GGA-PBEsol gives the (010) surface plane of IrTiSi2 (P21/m) (slab thickness = 8.0 Å) a surface energy of 1.6 J/m2.

GGA-PBE gives the (11-20) surface plane of Hf2NP (R-3m) (slab thickness = 5.1 Å) a surface energy of 1.6 J/m2.

MACE-MPA-0 (machine-learned potential) predicts that GaAl2GdO6 (Cm) has a Debye temperature (elastic) of 465.9 K.

GGA-PBE gives the (100) surface of GaAl4As5 (Imm2) (6.0 Å film) an ionization energy of 5.3 eV.

r²SCAN gives the (110) surface plane of orthorhombic tridymite (silicon dioxide) (C2221) (slab thickness = 13.2 Å) an ionization energy of 6.8 eV. In the lab, SiO2 (amorphous) shows an ionisation energy of 9.4 eV.

GGA-PBE predicts that the (001) surface plane of C49 titanium disilicide (Cmcm) (slab thickness = 7.1 Å) has a theoretical electronic band gap of 0.0 eV. As measured, bulk TiSi2 (C49, Cmcm) has a band gap of 0 eV (metallic, no gap).

rSCAN predicts that the (110) surface plane of Ba2Te3 (I41md) (slab thickness = 4.7 Å) has a theoretical electronic band gap of 1.5 eV.

r2SCAN+D3(BJ) predicts that Pt2Sn2SbS7 (Pm) (middle dopant pair) has a theoretical energy gap between occupied and unoccupied states of 0.000 eV.